DFT results

cubic LuCo4Ga in F-43m / LDA (VWN) / theoretical band gap Eg 0.0 eV
tetragonal Cs2KRbSe2 in P-4m2, cell parameters taken from Cs2KRbTe2 / PBEsol (remark: without LO-TO splitting) / maximum zone-center phonon frequency (no LO-TO splitting) 86 cm-1